Calculated properties

Q: What does ωB97M-V/SMD//B3LYP-D4 give for the intermediate (IM) on the aqueous-phase pathway for Sn–O bond breaking by HF in the Sn(OH)<sub>2</sub>F-OSn(OH)<sub>3</sub> cluster model of SnO<sub>2</sub> (3 further explicit waters, etchant at 1 mol/L, a path on which the metal first binds the new group; at this point: with the bond whole and a new group other than water on the metal)?
A: The Wiberg bond index of the Sn–O bond to the leaving group is 0.39.

Task: estimate the CCSD(T)//ωB97X-D3(BJ) result for the gas-phase dissociation ZrF4(NCMe) → ZrF4 + MeCN (NCMe: acetonitrile) (remark: not checked against measurements).
Answer: 0 K bond dissociation energy 0.77 eV

Q: What does LAK on r2SCAN geometries give for a Ga atom (bonded to 4 O; 3.67 Å from the defect) at an O vacancy with one H 3.7 Å away (charge -1; as H on metal; the missing O was bonded to 1 In, 1 Ga and 1 Zn; the metals nearest to the vacant site are In at 2.2 Å, In at 2.6 Å, Ga at 3.3 Å, Zn at 3.6 Å and Ga at 3.8 Å) in amorphous In-Ga-Zn oxide (In:Ga:Zn = 2:1:1) (remark: such values missed their lab check; a learned potential made the glass; it may ionize in a larger cell; metals trap two of the electrons, and in HSE06 such forms are almost never as stable as charge +1; includes a lasting rearrangement of the glass)?
A: The ⁷¹Ga QCC (C_Q) is 18.9 MHz.

Task: estimate the ωB97X-D3(BJ) result for the gas-phase oxidative addition WCp2 + PH3 → WH(PH2)Cp2.
Answer: Hirshfeld (stockholder) charge of tungsten in the product 0.21 e

Task: estimate the r2SCAN+rVV10 on r2SCAN geometries result for an interstitial Co atom in densified a-SiO<sub>2</sub> (q = 0, average of the lowest-energy sites of the cells) (remark: not checked against measurements; the glass is a bond-switching model).
Answer: solution energy referenced to bulk Co 3.03 eV and solution energy relative to a free Co atom -1.86 eV

Q: What does r2SCAN on r2SCAN+rVV10 geometries give for a Hf atom (bonded to 4 N, and to 2 Al of the surface) of intact adsorbed Hf(NEtMe)4 on clean Al(111) (adsorbed at a surface density of 0.69 × 10¹⁴ per cm²)?
A: The Hf Bader charge (ground state) is 2.17 e, the QTAIM charge of Hf in the presence of the core hole, including the hole's charge is 1.79 e and the Bader electrons gained by the adsorbate upon core-hole creation (overestimates the charge transfer) is 1.10.

Task: estimate the DFT-r2SCAN result for chlorine incorporated in place of oxygen in an amorphous Ga-Zn-O network (Ga-to-Zn ratio of 5 to 1) (charge +1, as a chloride ion, with Cl bonded to Ga at 2.25 Å, Ga at 2.28 Å) (remark: a learned potential made the glass; a lower form of another sort isn't counted).
Answer: highest harmonic vibrational frequency of the defect atoms (host fixed) 342 cm⁻¹ and Bader charge q<sub>Bader</sub> of that Cl -0.63 e

Q: What does r2SCAN+rVV10 give for the band of the Hf-N stretch of N bonded to two C and Hf (mixed with the rock of CH3 bonded to C; one mode per cell) at the reacting site before the step O-Hf(NEtMe)(OH)2* + H2O → O-Hf(OH)3* + HNEtMe (earlier: Hf(NEtMe)4 binds at O-H and loses NEtMe as HNEtMe, then H2O replaces the grafted group's NEtMe with OH, releasing HNEtMe (twice)) on (101) surface of α-cristobalite SiO<sub>2</sub> with 4.9 Q³ silanols/nm² (A<sub>cell</sub> = 1.6 nm²) (remark: less sure, as it couples to atoms that were held)?
A: The contribution of the assigned motion to the band is 31 %.

Q: What does r2SCAN+rVV10 give for a surface N atom (bonded to 3 Al, and to Hf of the adsorbate; level with the adsorbate-free surface's top heavy atom) beside reacted Hf(NEtMe)4 (split into C9H24HfN3 (on Al and N) and C3H8N (on Al)) on bare AlN(10-10) (coverage 0.59 per nm²) (remark: other products may be lower)?
A: The d<sub>min</sub>(N–Al) is 1.88 Å, the maximum N–Al bond length is 1.90 Å and the interatomic distance of the N-Hf bond (substrate to adsorbate) is 2.14 Å.

Task: estimate the binary-encounter-Bethe (BEB) theory on Hartree-Fock orbitals with an ωB97M-V threshold result for gaseous Ga(SH)3 (name: tris(sulfanyl)gallium) (remark: this method missed its lab check).
Answer: maximum total electron-impact ionization cross section 14.3 Å²

Task: estimate the HSE06 ΔSCF on r2SCAN geometries result for a Zn atom (neighbours O at 1.92, 2.04 and 2.07 Å; H at 1.65 Å; nearest metal Zn at 3.22 Å; 1.65 Å from the defect) at an O vacancy holding one H (charge -1; as H on metal; the missing O was bonded to 3 In and 1 Zn; nearest metals In at 2.1 Å, In at 2.1 Å, Zn at 2.2 Å, In at 2.6 Å and Zn at 3.7 Å) in amorphous In-Ga-Zn oxide (In:Ga:Zn = 10:1:1) (remark: not checked against measurements; a learned potential made the glass; it may ionize in a larger cell; metals trap two of the electrons, and in HSE06 such forms are almost never as stable as charge +1; without the cell's charged background, about 0.2 eV higher per unit of positive charge).
Answer: core-electron binding energy shift ΔCEBE of Zn 2p from the Zn mean in the defect-free film 0.13 eV

Q: What does rev-vdW-DF2 give for a vacancy of Pt beside an adatom of H in free-standing monolayer 1T-PtSe2 (remark: depends on the cell's size; the same atoms are lower as another defect; such values missed their lab check)?
A: The acceptor ionization energy (0/−) is 1.27 eV, the transition level ε(0/−) measured down from the CBM is 0.04 eV and the position of the 0/-1 defect transition level relative to E<sub>vac</sub> is -4.59 eV.

Q: What does r2SCAN on HSE06 geometries give for the Mg–C complex (Mg<sub>Si</sub>–C<sub>Si</sub>) in 4H-SiC (4H polytype, charge -1, spin 1/2, on the quasi-cubic site of Si and the quasi-cubic site of Si, about C1 symmetry, nucleus: C with 4 C at 1.57 to 1.67 Å, part of the defect, 1.57 Å from the atom with the most spin)?
A: The net unpaired spin inside the atomic Voronoi polyhedron is -0.006 electrons.

Task: estimate the DFT-PBEsol result for diffusion of the interstitial N along the Σ11 (113)[1-10] symmetric tilt grain boundary in L12 Al3Sc (remark: not checked against measurements).
Answer: diffusion barrier along [1-10] 1.08 eV, diffusion barrier along [33-2] 1.57 eV, minimum migration barrier over directions, relative to the bulk value -0.02 eV and migration barrier in the easiest direction minus the bulk's, plus the segregation energy -0.58 eV

Q: What does r2SCAN+rVV10 give for hafnium-doped wurtzite Al<sub>0.75</sub>Sc<sub>0.25</sub>N (6.25% of the cation sites) with 2.08% compensating cation vacancies ((0001) film, biaxial strain ε = +2%, one Al<sub>32</sub>Sc<sub>12</sub>Hf<sub>3</sub>N<sub>48</sub> quasirandom cell, lowest-lying unconstrained +P to −P path found, 48 f.u.) (remark: not checked against measurements)?
A: The activation barrier for ferroelectric switching is 37.6 meV per formula unit.

Task: estimate the r2SCAN+rVV10 result for the reaction O-InCl2* + H2O → O-InCl(OH)* + HCl (co-reactant's ligand exchange; following O-H* + InCl3 → O-InCl2* + HCl; the grafted In is bonded to one O and one OH of the surface) on hydroxylated wurtzite ZnO(0001) with 5.6 bridging OH/nm² (lateral cell area of 1.08 nm²) (remark: the polar slab has an unscreened field).
Answer: zero-point vibrational energy (ZPVE) correction to the adsorption energy of the reactant before it reacts 0.15 eV and zero-point vibrational energy (ZPVE) correction to the reaction energy between separated reactants and separated products -0.05 eV

Task: estimate the HSE06 ΔSCF result for an N atom (bonded to 1 Al at 1.91 Å and 3 Ga at 1.94 to 1.96 Å; 3.2 Å from the defect's centre; 4.1 Å into the Al0.25Ga0.75N from the interface at the N face (000-1) of GaN) at an N vacancy (charge +1; 4.1 Å into the Al0.25Ga0.75N from the interface at the N face (000-1) of GaN) in a stack of pseudomorphic Al<sub>0.25</sub>Ga<sub>0.75</sub>N layer on a GaN(0001) substrate (remark: atoms' shifts narrowly missed their lab check; one small model of the interface; the alloy is an ordered stand-in; includes this model's interface dipole).
Answer: N 1s CLS vs. the mean BE in the defect-free GaN interior 0.33 eV

Task: estimate the DFT-r2SCAN result for a Zn atom (bonded to 4 O; 3.33 Å from the defect) at an O vacancy holding two H (charge +2; as one H on metal and a hydroxyl; the missing O was bonded to 3 In and 1 Zn; nearest metals Zn at 1.8 Å, In at 2.2 Å, In at 2.3 Å, In at 2.8 Å and In at 3.0 Å) in amorphous In-Zn-O with In:Zn = 1:1 (remark: not checked against measurements; a learned potential made the glass; without the cell's charged background, about 0.2 eV higher per unit of positive charge; with the core hole its sign may differ).
Answer: ΔE<sub>B</sub>(Zn 1s, initial state) with respect to the pristine-film Zn average 0.26 eV and initial-state zinc 1s core-electron binding energy minus that of the same atom without the defect 0.05 eV

Task: estimate the DFT-r2SCAN result for a Li interstitial defect (Li<sub>i</sub>) in cubic SrTiO<sub>3</sub> [Pm-3m].
Answer: r<sub>min</sub>(Li–O), charge state q = +1 1.88 Å

Task: estimate the LAK on r2SCAN geometries result for an O atom (bonded to 3 Ga; 2.83 Å from the defect) at an O vacancy holding two H (charge +2; as one H on metal and a hydroxyl; the missing O was bonded to 3 Ga; nearest metals Ga at 2.0 Å, Ga at 2.1 Å, Ga at 2.3 Å, Ga at 2.8 Å and Ga at 3.1 Å) in amorphous In-Ga-O with In:Ga = 1:2 (remark: such values missed their lab check; a learned potential made the glass).
Answer: C_Q(¹⁷O) 5.28 MHz

Q: What does transition-state theory on r2SCAN+rVV10 give for the ligand transfer F* + SiCl3(CH3) → Cl* + SiFCl2(CH3), which hands Cl to a top In atom (originally bonded to 6 F) on (01-12) InF<sub>3</sub> surface (A = 1.17 nm² per surface cell) (remark: this method missed its lab check on barriers)?
A: The log10 of the reaction rate per free site (s⁻¹) from the gas at 1 Torr and 150 °C is 2.8, the log10 of the reaction rate per free site (s⁻¹) from the gas at 1 Torr and 250 °C is 2.5, the log10 of the reaction rate per free site (s⁻¹) from the gas at 1 Torr and 350 °C is 2.3, the common logarithm of the elementary-step rate constant in s⁻¹ at 150 °C, referenced to the adsorbed state is 8.7, the common logarithm of the elementary-step rate constant in s⁻¹ at 250 °C, referenced to the adsorbed state is 9.5 and the common logarithm of the elementary-step rate constant in s⁻¹ at 350 °C, referenced to the adsorbed state is 10.0.

Task: estimate the DFT-HSE06 result for W migration by the interstitial mechanism in ZrSiO4 [I41/amd] (path: the lowest for long-range travel along one line, charge +2) (remark: a change of spin could lower the barrier; not checked against measurements).
Answer: activation energy for migration 1.14 eV and activation volume for migration (positive when the barrier increases with pressure) 3.6 Å3

Task: estimate the ωB97X-D3(BJ) result for the gas-phase ligand exchange between Pt(acac)2 and BCl<sub>3</sub> yielding Pt(acac)Cl and BCl<sub>2</sub>OC(CH<sub>3</sub>)(CHC(CH<sub>3</sub>)(O)) (acac: acetylacetonate).
Answer: new Pt–Cl bond length in the first product 2.22 Å, Pt–Cl Mayer bond order in the first product (new bond) 0.96, charge on Pt in the first product from Hirshfeld population analysis 0.23 e, new B–O bond length in the second product 1.50 Å, Mayer bond order (MBO) of the newly formed B–O bond in the second product 1.82 and Hirshfeld (stockholder) charge on the second product's B atom 0.14 e

Task: estimate the r2SCAN on r2SCAN+rVV10 geometries result for a Cl atom (bonded to Si, and to Hf of the surface; one of 2 alike) of intact adsorbed SiMe2Cl2 on amorphous HfO2 with 6.7 OH per nm² (coverage 0.84 per nm²) (remark: one small patch, and a learned potential made the glass; at best metastable, as a reacted form is lower; a bond of the surface opens).
Answer: Cl Bader charge (ground state) -0.77 e, QTAIM charge of Cl in the presence of the core hole, including the hole's charge -0.02 e, Bader electrons gained by the adsorbate upon core-hole creation (overestimates the charge transfer) 0.14 and highest minus lowest initial-state Cl 2p3/2 core-level shift (CLS) among like atoms 0.16 eV